First-principles data

With PBEsol ΔSCF on r²SCAN+rVV10 geometries, we obtain for a Si atom (bonded to 4 C) of intact adsorbed SiMe4 on bare (001) surface of monoclinic HfO2 (θ = 0.95 nm⁻²) (remark: its lab check passed, but had no case like this; the surface is metastable, as it has a lower form) a Si 2p3/2 binding energy (referenced to the vacuum level of the adsorbate-free surface, calibrated to one measured line) of 105.71 eV.

With HSE06 ΔSCF on r²SCAN+rVV10 geometries, we obtain for a surface Si atom (bonded to 3 Si, and to F of the adsorbate; 2.1 Å below the adsorbate-free surface's top heavy atom) beside reacted ClF3 (split into Cl (on Si), 2 × F (on Si) and Cl2FSi (with Cl2Si from the slab, with no bond to the surface)) on Si(111), with one Cl on each top Si atom (coverage 0.87 per nm²) (remark: other products may be lower) a Si 2p3/2 binding energy (referenced to the vacuum level of the adsorbate-free surface, calibrated to one measured line) of 106.11 eV and a Si 2p3/2 relative binding energy (substrate line set to zero) of 0.88 eV.

With PBEsol ΔSCF on r²SCAN+rVV10 geometries, we obtain for a surface Si atom (bonded to 4 N, and to N of the adsorbate; 1.4 Å below the adsorbate-free surface's top heavy atom) beside intact adsorbed Hf(NMe2)4 on a-Si3N4 terminated by F (4.3 nm⁻²) and NH (4.3 nm⁻²) (θ = 0.86 nm⁻²) (remark: its lab check passed, but had no case like this; one small patch, and a learned potential made the glass; the surface is metastable, as it has a lower form) a Si 2p3/2 binding energy (referenced to the vacuum level of the adsorbate-free surface, calibrated to one measured line) of 106.94 eV and a Si 2p3/2 relative binding energy (substrate line set to zero) of 0.08 eV.

Calculations on a Si atom (in C3H9O4Si; bonded to H and 2 O, and to O of the surface) of the adsorbed product of the step O-SiHMe(OEt)* + O3 → O-SiH(OEt)(OOOMe)* (earlier: SiHMe(OEt)2 binds at O-H and loses OEt as EtOH) on (101) surface of α-cristobalite SiO2 with a single-silanol density of 4.9 nm⁻² (θ = 0.61 nm⁻²) with r²SCAN ΔSCF on r²SCAN+rVV10 geometries (remark: its lab check passed, but had no case like this; the product may have lower forms) yield a Si 2p3/2 binding energy (referenced to the vacuum level of the adsorbate-free surface, calibrated to one measured line) of 108.05 eV, a Si 2p3/2 relative binding energy (substrate line set to zero) of -0.59 eV, an initial-state part of BE(Si 2p3/2) − BE(substrate Si 2p3/2) of -0.55 eV and a Si 2p3/2 final-state shift vs. the substrate line of -0.04 eV.

Calculations on a surface Si atom (bonded to H, Si and 2 Ge; 0.5 Å below the adsorbate-free surface's top heavy atom) beside reacted AsH3 (split into AsH2 (on Si) and H (on Si)) on Si0.5Ge0.5(100)-p(2×2) (clean, asymmetric-dimer model) (θ = 0.82 nm⁻²) with PBEsol ΔSCF on r²SCAN+rVV10 geometries (remark: its lab check passed, but had no case like this; one random arrangement of the alloy; other products may be lower) yield a Si 2p3/2 binding energy (referenced to the vacuum level of the adsorbate-free surface, calibrated to one measured line) of 104.37 eV and a Si 2p3/2 relative binding energy (substrate line set to zero) of 0.08 eV.